crystal, space group, system, functional, result, lab value
Rh2O3, Pbcn, (211) surface, r2SCAN, surface formation energy 2.0 J/m^2, -
β-PtO2, Pnnm, -, r2SCAN, ρ 11.73 g/cm³; formation energy ΔE_cp relative to the most competing phases -171 meV/atom; E_coh 4.41 eV per atom, PtO2 (phase not stated): density 10200 kg/m³ (298 K)